Computed values

| compound | symmetry | functional | remark | result |
|---|---|---|---|---|
| Ti$_4$MoCu$_3$ intermetallic | P4/mmm | r2SCAN | - | net spin moment 0.00 μB per atom |
| TiCu$_5$In$_2$ intermetallic | P4/mmm | r2SCAN | - | Ti 3d PDOS at E$_F$ (states/eV/Ti atom) 1.38; Cu 3d PDOS at E$_F$ (states/eV/Cu atom) 0.080; In 5s PDOS at E$_F$ (states/eV/In atom) 0.026; In 5p PDOS at E$_F$ (states/eV/In atom) 0.21 |
| Ba$_2$SeS | I4$_1$/amd | r²SCAN+rVV10 | - | energy separation between the two highest valence bands 0.00 eV |
| Ho$_2$Cr$_2$C$_3$ (holmium chromium carbide) | C2/m | r2SCAN | metallic, and in good metals electrons carry most of the heat | K/G 1.99; longitudinal wave speed c$_L$ 5.63 km/s; S-wave velocity V$_S$ 3.09 km/s; Debye velocity 3.44 km/s; Debye temperature θ$_D$ 433 K; κ$_{ph}$,min 1.2 W m⁻¹ K⁻¹ |